We ran BEEF-vdW on rescaled rev-vdW-DF2 geometries on substitutional Pt on the Si site 2.3 Å below the Mo/Si-terminated (110) surface of tetragonal MoSi₂ (remark: the same calculation in rev-vdW-DF2 missed its lab check on pure metals) and found that its substitution energy (Pt taken from solid Pt, Si returned to solid Si) is 2.08 eV and its segregation energy (from the like site 4.5 Å deep, negative if this site is favored) is -0.28 eV. When the Si-terminated C49-TiSi₂(021) surface with one Si atom of its top plane replaced by Hf (a < c < b setting) is calculated with r²SCAN+rVV10 on rescaled rev-vdW-DF2 geometries (remark: the same calculation in rev-vdW-DF2 missed its lab check on pure metals; the real surface would probably be partly covered by its own adatoms; metastable, as the impurity lies lower away from the site), the substitution energy (Hf taken from solid Hf, Si returned to solid Si) is 0.98 eV and the segregation energy (from the like site 5.4 Å deep, negative if this site is favored) is -0.30 eV.